Calculated properties

DFT-PBEsol run on AlCu in No. 221, on the lattice of NiAl finished: density of states within about 0.2 eV of the Fermi level = 0.275 states/eV per atom, mean Fermi velocity = 8.845 10⁵ m/s, elastic constant C11 = 192.9 GPa, elastic constant C12 = 198.0 GPa, elastic constant C44 = 92.87 GPa